Calculated properties

At the rev-vdW-DF2 level, an ordered monolayer of the alkyne C20H38 (R-C≡CH → RCC* + ½ H2, R = octadecyl) on bare Ni(111) (5.5 molecules per nm², 2 per cell) (remark: this kind of calculation missed its lab check; such tilts were far too large) shows an average cant angle of the tails, measured from the surface normal of 21.5 deg.
At the r²SCAN level, Au at the bcc Mo Σ19 (116)[1-10] symmetric tilt boundary (1 solute atom per 0.61 nm²) (remark: not checked against measurements) shows a segregation energy to the free surface, referenced to a substitutional solute in bulk Mo, without solute migration to another surface site after cleavage (negative favours segregation) of -2.06 eV.
At the ωB97X-D3(BJ) level, the gas-phase formation of BBr2CH2CH3 and Al(C2H5)2Br from BBr3 and Al(C2H5)3 via ligand exchange shows a Δ‡S at 298 K and 1 bar (singlet PES, referenced to separated reactants) of -191.3 J/(mol K) and a vibrational zero-point component of Δ‡H on the singlet PES referenced to the separated reactants of 6.3 kJ/mol.
At the r²SCAN+rVV10 level, the band of the antisymmetric Si-O stretch of OH bonded to Si (one mode per cell) at the reacting site before the step (O)2Hf(NEtMe)2* + H2O → (O)2Hf(NEtMe)(OH)* + HNEtMe (earlier: Hf(NEtMe)4 binds at O-H and loses NEtMe as HNEtMe, then the grafted group loses NEtMe as HNEtMe to another O-H) on amorphous SiO2 with 4.1 OH per nm² (1.5 nm² cell) (remark: not checked against measurements; one small patch, and a learned potential made the glass) shows an IR intensity per cell from the dynamic dipole normal to the surface of 15 km/mol.
At the binary-encounter-Bethe (BEB) theory on G0W0 levels//ωB97X-D3(BJ) level, gaseous InPhCl2 (name: dichloro(phenyl)indium) (remark: not checked against measurements) shows a total ionisation cross section σ_ion for 70 eV electrons of 24.4 Å², a total ionisation cross section σ_ion for 100 eV electrons of 23.6 Å², a total ionisation cross section σ_ion for 200 eV electrons of 18.7 Å², a total ionisation cross section σ_ion for 500 eV electrons of 11.0 Å² and a total ionisation cross section σ_ion for 1000 eV electrons of 6.72 Å².
According to PBEsol ΔSCF on r²SCAN geometries, Al on Si's site next to P on Si's site in ZrSiO4 in I41/amd (charge 0, atom: P with 4 O at 1.54 Å, part of the defect) (remark: such values missed their lab check, which had only other elements) has a P 2p BE shift referenced to the phosphorus-on-silicon defect with charge +1 of -0.26 eV.
At the HSE06 level, a Sc–Si defect pair (Sc_Hf–Si_Hf) in orthorhombic hafnium dioxide in Pca21 (lowest-energy structure taken separately for each charge) (remark: the supercell may bias an open shell's anisotropy; not checked against measurements) shows an ε(-1/-2) − E_VBM at ΔV/V = -1.5% (hydrostatic) of 5.183 eV, an ε(-1/-2) − E_VBM at ΔV/V = +1.5% (hydrostatic) of 4.904 eV, a CTL (-1/-2) referenced to the valence band edge, -2% in-plane biaxial strain on (001) of 5.419 eV, a CTL (-1/-2) referenced to the valence band edge, +2% in-plane biaxial strain on (001) of 4.826 eV, a thermodynamic transition level ε(-1/-2) relative to the valence band maximum, uniaxial stress along [100] giving -1% strain of 5.037 eV and a thermodynamic transition level ε(-1/-2) relative to the valence band maximum, uniaxial stress along [100] giving +1% strain of 5.016 eV.
At the optB88-vdW on rev-vdW-DF2 geometries level, an ordered monolayer of the carboxylic acid C11H5F17O2 (R-COOH → RCOO* + H*, R = 1H,1H,2H,2H-perfluorodecyl, H* on a surface anion) on bare rutile GeO2(110) (remark: not checked against measurements; sensitive to the slab's thickness; a small difference, which magnifies errors) shows an energy change per molecule added on taking the packing density from 2.24 to 2.80 per nm² (negative if energy is released) of -3.8 eV and an energy change per molecule added on taking the packing density from 2.80 to 3.74 per nm² (negative if energy is released) of -1.6 eV.
At the r²SCAN+rVV10 + harmonic transition-state theory on rescaled r²SCAN geometries and vibrations level, F migration by the interstitial mechanism in Au in Fm-3m (remark: not checked against measurements; most of the impurity would be trapped at vacancies, so a measured diffusivity would be lower) shows a log10 of the diffusion coefficient in m²/s at 100 °C of -11.4, a log10 of the diffusion coefficient in m²/s at 400 °C of -9.3, a log10 of the diffusion coefficient in m²/s at 800 °C of -8.2, an Arrhenius activation energy Ea of diffusion at 400 °C of 0.36 eV and a log10 of the diffusion pre-exponential factor D0 (m²/s) at 400 °C of -6.6.
At the LAK on r²SCAN geometries level, an O atom (bonded to 3 In and 1 Zn; 2.98 Å from the defect) at an O vacancy with one H 2.8 Å away (charge -1; as H on metal; the missing O was bonded to 2 In and 1 Zn; the metals nearest to the vacant site are In at 1.8 Å, Zn at 1.9 Å, In at 2.5 Å, Zn at 2.7 Å and In at 3.6 Å) in indium zinc oxide (amorphous, 5 In per 1 Zn) (remark: such values missed their lab check; a learned potential made the glass; it may ionize in a larger cell; metals trap two of the electrons, and in HSE06 such forms are almost never as stable as charge +1) shows an electric quadrupole coupling constant C_Q of the O-17 nucleus of 3.46 MHz.
At the RPBE on rescaled r²SCAN geometries level, decohesion at a (0001) layer of osmium atoms substituting for ruthenium in hexagonal ruthenium metal in P63/mmc (Os areal density 3.95 nm⁻², i.e. 1 per 4 in-plane primitive cells, uncharged cell, interlayer spacing 2.13 Å at the cut) (remark: not checked against measurements) shows a change in work of separation per Os solute atom vs. the undoped crystal, without surface relaxation of 0.12 eV, a peak cohesive stress in unrelaxed cleavage, approximated by the stress at r2SCAN's peak-stress opening of 35.8 GPa and a relative change in maximum cleavage stress with respect to the pristine crystal, estimated at the separation where the r²SCAN traction peaks of 2.6 %.
At the HSE06 level, a Cl–Sc defect pair (Cl_O–Sc_Zr) in monoclinic zirconium oxide in P21/c (charge -1, spin 1/2, on the O site with 3 Zr at a mean 2.09 Å, about C1 symmetry, nucleus: Zr with 6 O at 2.11 to 2.28 Å and 1 Cl at 2.44 Å, with the most spin) (remark: hardly checked against measurements for such a metal; much of the isotropic part may be the PAW potential's error; the isotropic part is numerically unsure by about 3 MHz; the orbital term is left out, and may be large; the isotropic part lacks core polarization) shows a ⁹¹Zr principal hyperfine coupling constant of smallest magnitude of 38.2 MHz, an A(⁹¹Zr) principal value (middle in magnitude) of 61.3 MHz and a ⁹¹Zr hyperfine interaction tensor eigenvalue of greatest magnitude of 79.7 MHz.
At the RPBE level, Ru substituting for Cu at the (211) twin boundary of θ-CuAl2 (boundary loaded with 1.36 solute atoms per nm²) (remark: not checked against measurements; may include another fault beside the boundary) shows a segregation energy at the most favourable site relative to the corresponding bulk CuAl2 site, negative if bound of -0.33 eV.
At the optB88-vdW//rev-vdW-DF2 level, the reaction NiCp(NO)* → Ni(NO)* + (Cp)* on Ni/Si-terminated NiSi(111) precovered with 1.9 (Cp) per nm² (supercell area of 1.54 nm²) (remark: the same calculation in rev-vdW-DF2 missed its lab check on clean surfaces' barriers; the surface itself rearranges; only an estimate, as no saddle converged; the clean surface's cell may differ in width) shows a TS energy shift, covered minus clean surface, gas-referenced of 0.25 eV.
According to harmonic transition-state theory on RPBE//rev-vdW-DF2, loss of cyclopentadienyl from Al(N(CH3)2)2(Cp)* to give Al(N(CH3)2)2* and (Cp)* on the Al termination of RuAl(100) (remark: an adsorbate's ring lies on the surface, and has nearly left its metal) has a log10 of the rate constant of the forward reaction in s⁻¹ at 200 °C of 11.2, a log10 of the rate constant of the forward reaction in s⁻¹ at 300 °C of 11.8 and a log10 of the rate constant of the forward reaction in s⁻¹ at 400 °C of 12.2.
According to harmonic transition-state theory on RPBE//rev-vdW-DF2, the reaction Co(tmeda)(CH3)Cl* + H* → Co(tmeda)Cl* + CH4* on Al/Co-terminated CoAl(110) (tmeda: tetramethylethylenediamine) (remark: the path's real top is probably higher; only an estimate, as no saddle converged; further bonds break past the saddle) has a log10 of the site-normalized forward rate constant in s⁻¹ at unit coverages, 200 °C of 2.6, a log10 of the site-normalized forward rate constant in s⁻¹ at unit coverages, 300 °C of 4.6, a log10 of the site-normalized forward rate constant in s⁻¹ at unit coverages, 400 °C of 6.1 and a common logarithm of the rate constant of the back reaction in s⁻¹ per site, at 300 °C and unit coverages of -7.5.